DFT results

Crystal  Symmetry  Theory  Result
triclinic C7H14Cl2N4O2Zn  P-1  r²SCAN+rVV10  mean atoms-in-molecules (AIM) charge on Zn 1.21 e; mean atoms-in-molecules (AIM) charge on C 0.69 e; mean atoms-in-molecules (AIM) charge on O -0.98 e; mean atoms-in-molecules (AIM) charge on N -1.18 e; mean atoms-in-molecules (AIM) charge on H 0.15 e; mean atoms-in-molecules (AIM) charge on Cl -0.69 e
tetragonal MgAl2S4  I-4  r²SCAN  mean atoms-in-molecules (AIM) charge on Mg 1.68 e; mean atoms-in-molecules (AIM) charge on Al 2.35 e; mean atoms-in-molecules (AIM) charge on S -1.59 e